Calculated properties

SmSnO in P4/nmm by HSE12s → computed band gap 0.00 eV
CaSn2Te3 in P-3m1, biaxial ε∥ = -1%, (0001) plane by PBEsol → hole mass (harmonic mean over directions) 0.116 m_e, energy relative to the unstrained cell 1.378 meV/atom, mean in-plane stress, positive in tension -0.647 GPa